Compound; Space group; Theory; Minimum direct energy gap less the fundamental gap with the dielectric-dependent hybrid DD-r²SCANH [eV]
trigonal Ca2SrI6; P-31m, No. 162; DD-r2SCANH with spin-orbit coupling; 0.31
tetragonal SnSrO3; I4/mcm, No. 140; DD-r2SCANH with spin-orbit coupling; 0.02
cubic CdTlF3; Pm-3m, No. 221; DD-r2SCANH with spin-orbit coupling; 0.05
PbSb2O6-type SrSb2O6; P-31m; DD-r2SCANH with spin-orbit coupling; 0.19
orthorhombic LuLaPbS4; Pnma, No. 62; DD-r2SCANH with spin-orbit coupling; 0.12
VO(PO4); P4/n; DD-r2SCANH; 0.07
Sr3SnSe4; R3m; DD-r2SCANH with spin-orbit coupling; 0.00
monoclinic KI2O5F; Pc, No. 7; DD-r2SCANH with spin-orbit coupling; 0.04
trigonal AgYS2; P-3m1, No. 164; DD-r2SCANH with spin-orbit coupling; 0.22
Na2GeSeCl2; Pmn21; DD-r2SCANH with spin-orbit coupling; 0.00
cubic NbAu3Se4; P-43m, No. 215; DD-r2SCANH with spin-orbit coupling; 0.25
hexagonal AlTeI; P6_3mc, No. 186; DD-r2SCANH with spin-orbit coupling; 0.37